Simulation summary

(100) Zn5S2SeTe2 surface in I-4m2, 6.1 Å thick film by HISS => ionization potential (IP) 5.81 eV
YIr4Ga6 in I-42m by r²SCAN+SOC => N(E) within ~0.4 eV of EF 0.510 states/eV per atom
(100) Mg2Cd3S3Se2 surface in Imm2, 4.2 Å thick film by GGA-PBEsol => ionization potential (IP) 5.87 eV
(110) Sr5Ca2 surface in C2/m, 10.6 Å thick film by GGA-PBEsol => surface formation energy 0.50 J/m2
Mn3PtS8 in R-3m, ultrathin sheet, 2-layer-thick film by rVV10 => largest atomic spin magnetic moment 2.882 μB
SrNi4O8 in R-3m, hafnium substitutional on nickel (Hf_Ni) (site 1 of 2), 1 out of 8 by r²SCAN => N(E) within ~0.4 eV of EF 0.309 states/eV per atom, degree of spin polarisation around EF 67.13 %, net spin magnetisation per cell 3.985 μB, largest atomic spin magnetic moment 0.902 μB
Zn2Cr3GaSe8 in R-3m, neutral selenium-site vacancy (V_Se) (next to 2 Cr, 1 Ga and 1 Zn), 28 atoms/cell by GGA-PBEsol (remark: not the ground state; doubtful: the moment doesn't fit the electron count, so bands are partly filled on this k-mesh) => net spin magnetisation per cell 18.57 μB, largest atomic spin magnetic moment 3.116 μB
TiV2C2 in Immm by MACE-MPA-0 (machine-learned potential) => mean atomic volume 11.1 Å³/atom
Sr2Pd, (001)-oriented film, slab thickness of about 10 Å by PBEsol+SOC => electron work function 2.42 eV
TaNi2Te2 in Pnma, sheet, 1 layer by rVV10 => N(E) within ~0.2 eV of EF 0.527 states/eV per atom
Sc4Ir2PdZn in R-3m, silver substitutional on zinc (Ag_Zn), 1 out of 4 by BEEF-vdW (remark: doubtful: it includes the strain energy of another functional's geometry) => substitution energy 0.32 eV
(10-10) NbIrIn surface in P-62m, 6.7 Å thick film by r²SCAN => N(E) within ~0.2 eV of EF 0.797 states/eV per atom
SnGe4SSe4 in R3m by HISS => calculated lowest direct bandgap 0.804 eV
Bi3SbSe6 in P21/m, (010) surface, 6.1 Å film by GGA-PBEsol (remark: doubtful: the cells may differ in a second way, such as a distortion that only some of them made, so their differences needn't come from the stated change) => conduction band minimum below the vacuum level 4.13 eV
(10-10) Hf2Pd3In surface in P-3m1, 12.0 Å thick film by BEEF-vdW => electron work function 4.35 eV
(100) Ba2Ag2CoO2Se2 surface in I4/mmm, 4.0 Å thick film by GGA-PBEsol => N(E) within ~0.2 eV of EF 0.360 states/eV per atom, degree of spin polarisation around EF -71.87 %, largest atomic spin magnetic moment 2.239 μB
Hf6GeAs2 in P31m, neutral arsenic-site vacancy (V_As), 27 atoms/cell by r²SCAN => N(E) within ~0.4 eV of EF 0.484 states/eV per atom
(0001) Ti3Pd4In2 surface in P-3m1, 8.5 Å thick film by LDA => N(E) within ~0.2 eV of EF 0.885 states/eV per atom
Hf2NiC in Cmcm by LDA (remark: doubtful: it includes the strain energy of another functional's geometry) => formation energy from the elements -0.74 eV atom⁻¹
AlSbSe4 in C2/m by rVV10 (remark: doubtful: it relaxed to a cell whose proportions differ from the given one's by over 8%) => N(E) within ~0.4 eV of EF 0.498 states/eV per atom
TeOSe in P2_1/m, phosphorus substitutional on selenium (P_Se), 1 out of 8 by GGA-PBEsol => calculated largest Eg near the Fermi energy 0.660 eV, calculated energy separation between the highest filled and lowest empty states 0.167 eV
FeBiO4 in I4_1md, neutral bismuth-site vacancy (V_Bi), 36 atoms/cell by r²SCAN (remark: doubtful: the cells may be in different spin or electronic states, so their differences needn't come from the stated change) => mean outward displacement of first-shell atoms from the defect site 0.107 Å, maximum host-atom displacement 0.392 Å
Sc2WRh9 in P4/mmm, niobium substitutional on tungsten (Nb_W), 1 out of 4 by r²SCAN+SOC => substitution energy -1.10 eV
VMo3Ga2C2 in P3m1, neutral antisite molybdenum on the vanadium sublattice (Mo_V), 32 atoms/cell by r²SCAN => mean outward displacement of first-shell atoms from the defect site 0.048 Å, maximum host-atom displacement 0.048 Å
InAl5P4As2 in Pm, neutral phosphorus-site vacancy (V_P) (site 3 of 4), 24-atom cell, chemical potentials of the pure elements by r²SCAN => ΔEf 3.23 eV
(110) Ti3FeRh2 surface in P4/mmm, 8.2 Å thick film by rMS-RPBEl => electron work function 4.17 eV
SrCuZn2Ga in Imm2 by PET-MAD-S 1.6 (machine-learned potential) => frequency of the lowest Γ-point optical mode (negative values denote imaginary frequencies) 77.03 cm^-1
MgCd2Zn4Te7 in R3m, neutral magnesium interstitial (Mg_i), 42 atoms/cell by HSE06 => maximum host-atom displacement 2.756 Å
Ti5Te8 in C2/m, neutral carbon interstitial (C_i), Te-rich limit, 26-atom supercell by r²SCAN => ΔEf 1.79 eV
MgScIr4Ga2 in P4/mmm, neutral magnesium-site vacancy (V_Mg), 32 atoms/cell by LDA => N(E) within ~0.4 eV of EF 0.345 states/eV per atom
Ti2Mo3 in R-3m by r²SCAN => lattice constant a 4.429 Å, lattice constant c 13.89 Å
IrCo in P-3m1, (10-10) surface, 6.9 Å film by GGA-PBEsol => N(E) within ~0.2 eV of EF 1.323 states/eV per atom, degree of spin polarisation around EF -23.19 %, largest atomic spin magnetic moment 1.835 μB